DFT results

According to r2SCAN+rVV10, the reaction Al(CH3)3(g) + H* → Al(CH3)2* + CH4(g) (exchange with a surface group; the two bonds swap partners) at a surface C atom at a step's edge on H-saturated 4H-SiC(0001) with single-bilayer steps (2.62 nm² surface cell) has a new Al-C bond length in the product of 2.01 Å.